{"formula": "CoPdV₆", "sg": "Pm-3, #200", "xc": "MACE-MPA-0 (machine-learned potential)", "excess enthalpy over a mechanical mixture of Pm-3n V₃Co and Pm-3n V₃Pd [meV/atom]": 8.719}